| Compound | Space group | Case | Functional | Mean atomic volume [A^3/atom] |
|---|---|---|---|---|
| monoclinic In4HgSeTe2 | P2/m | at 4 GPa | hybrid DFT (HSE06) | 26.1 |